Task: estimate the HSE12 result for Ag7Co in Fm-3m (in the CoPd7 lattice).
Answer: total magnetic moment per atom 0.25 μB/atom

Task: estimate the SOGGA result for HoSCl in Pmmn (under 8 GPa pressure) (remark: doubtful: the cells may be in different spin or electronic states, so their differences needn't come from the stated change).
Answer: theoretical energy gap 0.27 eV

Task: estimate the MACE-MPA-0 (machine-learned potential) result for CoPtSi in P63/mmc.
Answer: volume 12.7 Å³ per atom

Q: What does DFT-HSE06 give for Mo3Se2S2Te2 in Cm (at 1.5 GPa)?
A: The theoretical lowest direct bandgap is 1.640 eV and the directionally averaged hole effective mass (harmonic mean) is 0.839 mₑ.